Calculated properties

Q: What does PBEsol give for the (100) surface of Fe2TlS2 (I4/mmm) (3.6 Å film) (remark: doubtful)?
A: The electronic DOS in a window of about ±0.2 eV centered on the Fermi energy is 0.832 states/eV per atom.

Q: What does HSE12s give for RuCu2Al3(110) (P4/mmm) (d_slab = 12.8 Å)?
A: The electronic DOS in a window of about ±0.2 eV centered on the Fermi energy is 0.252 states/eV per atom.

Q: What does r2SCAN+rVV10 give for Hf5Te4(110) (I4/m) (d_slab = 7.5 Å)?
A: The electronic DOS in a window of about ±0.2 eV centered on the Fermi energy is 0.298 states/eV per atom.

Task: estimate the r2SCAN result for the (100) surface of Nb6WRh (I4/mmm) (11.4 Å film).
Answer: electronic DOS in a window of about ±0.2 eV centered on the Fermi energy 0.968 states/eV per atom

Task: estimate the TASK result for SrPdSb(100) (I4_1md) (d_slab = 9.0 Å).
Answer: electronic DOS in a window of about ±0.2 eV centered on the Fermi energy 0.555 states/eV per atom

Q: What does PBEsol give for the (11-20) surface of Hf2AlC MAX phase (P63/mmc) (8.1 Å film)?
A: The electronic DOS in a window of about ±0.2 eV centered on the Fermi energy is 0.722 states/eV per atom.

Q: What does r2SCAN give for the (110) surface of NbCr (Pm-3m) (6.5 Å film)?
A: The electronic DOS in a window of about ±0.2 eV centered on the Fermi energy is 0.843 states/eV per atom, the spin polarisation of the electronic states near the Fermi level is -37.43 % and the max. atomic spin moment m_s is 2.687 Bohr magnetons.

Task: estimate the optB88-vdW result for V3B3C(001) (Cmcm) (d_slab = 4.4 Å).
Answer: electronic DOS in a window of about ±0.2 eV centered on the Fermi energy 0.565 states/eV per atom

Task: estimate the PBEsol result for NaFeH3 (P63/mmc).
Answer: electronic DOS in a window of about ±0.2 eV centered on the Fermi energy 0.461 states/eV per atom, spin polarisation of the electronic states near the Fermi level -66.61 %, shear modulus (VRH average) 19.76 GPa, Young's modulus (Voigt–Reuss–Hill average) 50.45 GPa, elastic stiffness constant C11 53.86 GPa and elastic stiffness constant C12 17.09 GPa

Q: What does HISS give for TiNb2Mo6(010) (P-1) (d_slab = 13.3 Å)?
A: The electronic DOS in a window of about ±0.2 eV centered on the Fermi energy is 0.577 states/eV per atom.

Task: estimate the HISS result for orthorhombic WP2.
Answer: electronic DOS in a window of about ±0.2 eV centered on the Fermi energy 0.132 states/eV per atom

Q: What does r2SCAN give for the (010) surface of MgZr3Pt2PdAl2 (Amm2) (18.6 Å film)?
A: The electronic DOS in a window of about ±0.2 eV centered on the Fermi energy is 0.621 states/eV per atom.

Task: estimate the HSE06 result for Ca2LaCu (P4mm).
Answer: electronic DOS in a window of about ±0.2 eV centered on the Fermi energy 0.994 states/eV per atom and average electron speed at the Fermi level 2.917 10⁵ m/s

Q: What does WC give for RuRh2Co(110) (P4/mmm) (d_slab = 7.5 Å)?
A: The electronic DOS in a window of about ±0.2 eV centered on the Fermi energy is 1.418 states/eV per atom, the spin polarisation of the electronic states near the Fermi level is -27.50 % and the max. atomic spin moment m_s is 1.746 Bohr magnetons.

Q: What does HSE12s give for the (10-10) surface of ZrTaCSn (P-3m1) (11.4 Å film)?
A: The electronic DOS in a window of about ±0.2 eV centered on the Fermi energy is 0.524 states/eV per atom.

Q: What does HSE03 give for TaW2Mo2(0001) (R-3m) (d_slab = 4.6 Å)?
A: The electronic DOS in a window of about ±0.2 eV centered on the Fermi energy is 0.987 states/eV per atom.